Computed values

Formula; Space group; System; Functional; Remark; Result
W impurity in the Σ19 (116)[1-10] symmetric tilt boundary of bcc molybdenum; -; dopant on Mo site, 3.27 dopant atoms/nm²; LAK + Landauer transport; "the same calculation in r2SCAN missed its lab check on pure metals' clean boundaries; the solute hardly binds there; the solute's site lies off the boundary plane; may not be converged"; "segregation-induced change in GB specific resistance 0.013 fΩ m²; areal resistance 0.910 fΩ m²; mean reflection coefficient for electrons 52.1 %; conductance per area from the Landauer formula 0.5723 ×10¹⁵ S/m²"
Hf0.5Zr0.5O2/SiO2 on Si(001); -; "O atom (bonded to 2 Si at 1.62 to 1.64 Å with an angle of 142°; 2.6 Å into the amorphous SiO2 from the Si/SiO2 interface at the channel's lower face) in a stack"; PBEsol ΔSCF on HSE06 geometries; "atoms' shifts narrowly missed their lab check; one small model of the interface"; "O 1s XPS chemical shift referenced to the mean line in the interior of the amorphous SiO2 above the channel -0.30 eV; O 1s binding energy shift due to initial-state effects, relative to the line averaged over the interior of the amorphous SiO2 film on the channel's upper side -0.23 eV; screening contribution to the O 1s binding-energy shift, referenced to the average inside the amorphous SiO2 on top of the channel -0.07 eV"
m-phase (P21/c) HfO2 containing 6.25 at.% Al on a cation basis and compensating V_O on 1.56% of the O sites, with Al successively filling adjacent cation planes parallel to (001) of the polar phase; -; relaxed lattice, Hf30Al2O63 simulation cell; r2SCAN+rVV10; not checked against measurements; "pseudocubic lattice parameter, shortest axis 5.083 Å; middle pseudocubic lattice parameter 5.147 Å; largest pseudocubic lattice parameter 5.269 Å"
the gas-phase reaction Ir(EtCp)(cod) → IrH(cod) + cyclo[C(CHCH3)CHCHCHCH]; -; cod: 1,5-cyclooctadiene; RPBE//PBE0-D3(BJ); the same calculation in ωB97M-V missed its lab check on main-group barriers; ΔH‡(298 K), single step 282.5 kJ/mol
bare a-InGaZnO4; -; "C atom (bonded to 3 F and C; C-F 1.33 to 1.34 Å, C-C 1.55 Å) of intact adsorbed hexafluoroacetylacetone (enol), coverage = 0.86/nm2"; HSE06 ΔSCF on r2SCAN+rVV10 geometries; "its lab check passed, but had no case like this; one small patch, and a learned potential made the glass; at best metastable, as a reacted form is lower; a bond of the surface opens"; C 1s binding energy (referenced to the vacuum level of the adsorbate-free surface, calibrated to one measured line) 298.01 eV
oxygen vacancy near the interface of silicon (001) with HfO2; -; HfO2/Si(001) interface 1 (upper Si face), 2.7 Å into the a-HfO2, site coordinated by 3 Hf; TASK; "one site in one model; one charge is only metastable; the same calculation in HSE06 missed its lab check"; E(+1/0) − EV, with EV of Si 1.28 eV
amorphous HfO2 with 6.7×10¹⁴ OH/cm²; -; reaction O-H* + RuCp2 → O-Ru(C5H5)* + CpH (RuCp2 = bis(cyclopentadienyl)ruthenium), lateral cell area: 1.19 nm²; optB88-vdW//r2SCAN+rVV10; "r2SCAN+rVV10 missed its lab check on barriers; one patch of a glass that a learned potential made"; "activation barrier from the adsorbed state 1.97 eV; ΔETS (vs. separated reactants) 0.84 eV"
4H-carborundum; P63mc, No. 186; W_i, lowest formation energy configuration for each q; r2SCAN; not checked against measurements; "charge-state transition level (+1/+2) referenced to the VBM 0.81 eV; pressure coefficient of the energy separation from the VBM up to the (+2/+1) level -4 meV/GPa; pressure coefficient of the (+2/+1) transition level relative to the conduction band, as depth below the CBM 6 meV/GPa"
single Rh atom on freestanding 1H-MoS2 monolayer with an S divacancy formed by removing the top and bottom S atoms of one column; -; -; rev-vdW-DF2 on r2SCAN+rVV10 geometries; not checked against measurements; penetration barrier through the sheet from the landing site 2.68 eV
gaseous HfCl3(dmp); -; name: trichloro(3-dimethylaminopropyl)hafnium; ωB97M-V without VV10//ωB97X-D3(BJ); -; dipole moment μ 6.26 D
amorphous SiO_x network with stoichiometry x = 1.75 (represented by Si40O70); -; one Ar atom, most favorable site in one cell, center to nearest glass atom 3.25 Å before insertion, shortest contact after insertion 3.28 Å for Ar–O, no thermal motion; r2SCAN+rVV10; the glass is a bond-switching model; "rigid-host harmonic ω_max of the guest 80 cm-1; harmonic wavenumber ν̃ of the 2nd highest guest mode in a rigid glass matrix 50 cm-1; 3rd highest harmonic frequency from the guest-only partial Hessian 30 cm-1"
β-Ga2O3 (space group C2/m) doped with 3.2×10²¹ cm⁻³ Sc (8.33% substitution on the Ga sublattice); -; periodically repeated neutral dopants, site with 6 O neighbors, r2SCAN lattice constants of the pristine host, no SOC; TASK on r2SCAN geometries; not checked against measurements; "average energy above the valence band maximum of the Sc d level in the conduction band 6.64 eV; Sc d-band minimum in the conduction band (relative to EV) 6.34 eV; upper edge of the Sc d level in the conduction band relative to the VBM 7.03 eV; occupancy of the Sc d level in the conduction band 0.0 %; weight on the Sc site of the Sc d level in the CB 80 %"
monoclinic HfZrO4 (hafnium zirconate); P21, No. 4; Zn_i, chemically ordered alloy; DD-RSH-CAM; this charge state isn't settled; "r_min(Zn–O), charge state q = +2 1.90 Å; r_min(Zn–O), charge state q = 0 1.99 Å; r_min(Zn–O), charge state q = -1 1.99 Å; r_min(Zn–O), charge state q = -2 1.99 Å"
amorphous SiO2 with 4.1 × 10¹⁴ OH groups/cm²; -; reaction O-H* + SiH2(NHtBu)2 → O-SiH(NHtBu)2* + H2 (first ligand exchange), periodic cell with a 1.45 nm² cross section; RPBE//r2SCAN+rVV10; "not checked against measurements; one patch of a glass that a learned potential made"; "reactant Ead (negative for exothermic adsorption) 0.17 eV; reaction energy with reactants and products at infinite separation -0.65 eV; ΔE from infinitely separated reactants to infinitely separated products for the best of the sites tested -0.84 eV; energy of the adsorbed products relative to the separated reactants, prior to desorption -0.61 eV; desorption energy of the gas-phase product -0.04 eV"
gaseous GaCpCl2; -; -; PBE0-D3(BJ); -; "shortest Ga-C distance, centre to ligand 2.108 Å; maximum centre–ligand Ga–C bond distance 3.138 Å; shortest Ga-Cl distance, centre to ligand 2.120 Å; maximum centre–ligand Ga–Cl bond distance 2.139 Å; intrinsic atomic orbital charge on the central Ga 0.84 e; Bader partial charge on the Ga centre 1.51 e"
gaseous Y(tfac)3; -; tfac: trifluoroacetylacetonato; PBE0-D3(BJ); -; "μ 3.55 D; energy of the highest-lying occupied molecular orbital -7.38 eV; theoretical HOMO-LUMO energy gap 5.09 eV; zero-point energy (ZPE) 705.9 kJ/mol; entropy at 298 K and standard pressure 877 J/(mol K); harmonic wavenumber of the strongest infrared band 1679 cm-1"